{"compound": "dissociation step *Al(CH3)Cl → *AlCl + *CH3 on the (100) facet of Rh", "method": "harmonic transition-state theory on optB88-vdW//rev-vdW-DF2", "remark": "the same calculation in rev-vdW-DF2 missed its lab check on barriers; the saddle is mainly another motion than the bond's breaking", "log10 of the forward rate constant in s⁻¹ at 200 °C": 9.1, "log10 of the forward rate constant in s⁻¹ at 300 °C": 9.6, "log10 of the forward rate constant in s⁻¹ at 400 °C": 9.9, "log10 of the reverse rate constant in s⁻¹ at 300 °C, per site at unit coverages": 6.4}
{"compound": "reaction Al(MeCp)(CH3)2* → Al(MeCp)(CH3)* + CH3* on Al-terminated D023-ZrAl3(110)", "method": "harmonic transition-state theory on RPBE//rev-vdW-DF2", "remark": "no saddle was found on the path", "log10 of the forward rate constant in s⁻¹ at 200 °C": 13.0, "log10 of the forward rate constant in s⁻¹ at 300 °C": 13.1, "log10 of the forward rate constant in s⁻¹ at 400 °C": 13.1, "log10 of the reverse rate constant in s⁻¹ at 300 °C, per site at unit coverages": 8.5, "log10 of the reaction probability per gas-surface collision at 300 °C": -5.5}